Simulation summary

formula, space group, system, functional, remark, result
monolayer WS2 on bilayer MoS2 with the bottom-to-top stacking sequence AbA BaB AcA, -, "stacking listed bottom to top, anions in uppercase, layers strained to a common in-plane lattice constant", rev-vdW-DF2 with spin-orbit coupling, not checked against measurements, projected weight of the lowest-energy conduction band state on layer 2 from the bottom 58 %; projected weight of the lowest-energy conduction band state on layer 3 from the bottom 9 %
cubic Al3Sc, Pm-3m, "Ar interstitial defect (Ar_{i}), most stable site, Ar takes a site of Al and pushes that atom out, Ar next to 9 Al and 4 Sc, host Al displaced off the lattice sites, Ar taken from Ar gas", DFT-r2SCAN, "not checked against measurements; the small cell strains the interstitial, raising its energy", solution energy without ZPE correction 7.97 eV; zero-point-corrected energy of solution ΔE_sol 7.99 eV
gaseous AlMe(OAc), -, name: (acetato)(methyl)aluminium, r2SCAN-D4//ωB97X-D3(BJ), not checked against measurements, VIE 7.16 eV; IP_ad 6.08 eV; electron affinity at the fixed neutral geometry 0.35 eV; electron affinity (adiabatic) 0.71 eV; anion vertical electron detachment energy (VEDE) 1.18 eV
"Hf0.5Zr0.5O2 (T phase, P42/nmc symmetry)", -, "in-plane lattice fixed to the polar phase's (001) plane at -3% biaxial strain, most stable orientation of this phase, one Hf16Zr16O64 special quasirandom structure", DFT-r2SCAN, not checked against measurements, "pseudocubic lattice parameter, shortest axis 4.899 Å; intermediate-length cell edge in the pseudocubic setting 5.109 Å; length of the longest pseudocubic cell edge 5.259 Å"
HfO2 (Pca2₁) doped with Si at 6.25% of the cation sublattice, -, "in-plane lattice fixed to the polar phase's (001) plane at +1% biaxial strain, most stable orientation of this phase, one Hf30Si2O64 special quasirandom structure", DFT (LDA), not checked against measurements; the polar phase is strongly distorted, ΔE vs. polar Pca21 film -6.1 meV per formula unit
amorphous InGaZnO4 (cooled at 3 K/ps), -, "In atom (bonded to 6 O at 2.06 to 2.36 Å), defect-free, quenched sample 3", HSE06 on r2SCAN geometries, "such values missed their lab check, which had only other elements; a learned potential made the glass; the sign means little, as η is near 1", C_Q (e²qQ/h) of ¹¹⁵In 169 MHz
the gas-phase ion-pair formation e⁻ + Cu(OMe)2 → Cu(OMe)⁻ + OCH3⁺ (rearranged) + e⁻, -, -, PBE0-D3(BJ)//ωB97X-D3(BJ), not checked against measurements; the double hybrid and the other functionals disagree, thermodynamic threshold (T = 0 K) 8.86 eV
hexagonal Ru, P63/mmc, "tensile loading in the [10-10] direction, uniaxial stress state", DFT-r2SCAN, -, transverse strain ε⊥ orthogonal to [-12-10] and the load under an applied tensile strain of 1% -0.2 %; transverse strain ε⊥ orthogonal to [-12-10] and the load under an applied tensile strain of 2.5% -0.5 %; transverse strain ε⊥ orthogonal to [-12-10] and the load under an applied tensile strain of 5% -1.1 %; transverse strain ε⊥ orthogonal to [-12-10] and the load under an applied tensile strain of 7.5% -1.6 %; transverse strain ε⊥ orthogonal to [-12-10] and the load under an applied tensile strain of 10% -2.3 %; transverse strain ε⊥ orthogonal to [-12-10] and the load under an applied tensile strain of 12.5% -3.0 %
an isolated pair of neutral He and Bi atoms, -, "lowest electronic state found, relative to the separate atoms", scalar-relativistic Hartree-Fock, "not checked against measurements; lacks spin-orbit coupling, which matters here", E_int at R = 2 Å 1.797 eV; E_int at R = 2.2 Å 1.061 eV; E_int at R = 2.4 Å 0.626 eV; E_int at R = 2.6 Å 0.369 eV; E_int at R = 2.8 Å 0.216 eV; E_int at R = 3 Å 0.127 eV
non-crystalline In–Ga–Zn oxide with [In]:[Ga]:[Zn] = 1:1:4, -, "Zn atom (bonded to 4 O at 1.88 to 2.08 Å) (the 3rd highest in coupling of 3 such), sample 2, generated by quenching, no defect introduced", r2SCAN with semicore states, such values missed their lab check; a learned potential made the glass, QCC C_Q for Zn-67 -24.0 MHz
electron-induced heterolytic dissociation LaCl3(PH3) → LaCl3⁻ + PH3⁺ in the gas phase, -, -, B2GP-PLYP-D3(BJ)//ωB97X-D3(BJ), not checked against measurements, thermodynamic threshold (T = 0 K) 9.02 eV
"GaN with 16.7% cation-site Gd doping in the layered-hexagonal (h-BN-type) phase, layers held planar", -, "stress-free, Ga40Gd8N48 SQS supercell, one configuration", r2SCAN+rVV10, -, average Bader charge of Ga 1.66 e; average Bader charge of Gd 1.91 e; average Bader charge of N -1.70 e
Si52N56H16 model of Si-rich a-SiN:H with 13% hydrogen content, -, "reaction Si-Si + H2O → Si-OH + H-Si of one molecule with one Si-Si bond, attack on Si bonded to 3 N and 1 Si at one representative 2.58 Å bond, displacing Si bonded to 3 N and 1 Si at 100°, 117° and 123° to the breaking bond", rev-vdW-DF2 on r2SCAN+rVV10 geometries, the same calculation in r2SCAN+rVV10 missed its lab check on reaction energies; the glass is a bond-switching model; other bonds change too, "reaction energy ΔE referenced to the isolated molecule and the bare glass, negative if favorable 0.33 eV"
NiSi2, Fm-3m, "free-standing 4.97 nm thick (111) film, 48 atomic layers, both faces Si-terminated and cut 0.78 Å above the next Ni layer, 300 K, current along [10-1]", PBEsol on rescaled r2SCAN geometries, not checked against measurements, G_ball/W 32.0 G₀/nm; ballistic conductance per unit cross-sectional area 0.497 ×10¹⁵ S/m²; area-normalized ballistic conductance relative to bulk 0.852; σ/σ_bulk (same constant τ) 0.657
an isolated pair of neutral Mn and Tl atoms, -, lowest electronic state found, scalar-relativistic r2SCAN, -, E_HOMO at R = 0.7 Å -4.78 eV; E_HOMO at R = 0.8 Å -4.79 eV; E_HOMO at R = 0.9 Å -4.82 eV; E_HOMO at R = 1 Å -4.83 eV; E_HOMO at R = 1.1 Å -4.75 eV; E_HOMO at R = 1.2 Å -5.33 eV
gaseous GaMe(iBu), -, name: isobutyl(methyl)gallium, binary-encounter-Bethe (BEB) theory on Hartree-Fock orbitals with an ωB97M-V threshold, not checked against measurements, peak electron-impact TICS 17.2 Å²; electron kinetic energy at the ionisation cross-section peak (E_peak) 72 eV